Crystal & Symmetry & Theory & Result \\
\hline
ScCu & No. 62 & r2SCAN & mean Sc Bader volume 12.2 Å^3; mean Cu Bader volume 23.1 Å^3 \\
C$_{12}$H$_8$B$_2$Br$_2$O$_2$ & No. 14 & HSE06 & calculated min. direct gap 3.94 eV; calculated E$_g$ (with SOC) 3.45 eV \\